First-principles data

compound & space group & method & result \\
\hline
Sr$_{2}$NiAl$_{4}$Ge$_{2}$ (strontium nickel aluminum germanide) & No. 139 & r2SCAN meta-GGA & mean Bader charge on strontium atoms 1.26 e; mean Bader charge on nickel atoms -3.71 e; mean Bader charge on aluminum atoms 1.45 e; mean Bader charge on germanium atoms -2.30 e \\
As$_{4}$SiSr$_{4}$ & No. 218 & r2SCAN+rVV10 & mean Bader charge on strontium atoms 1.43 e; mean Bader charge on silicon atoms 0.93 e; mean Bader charge on arsenic atoms -1.66 e \\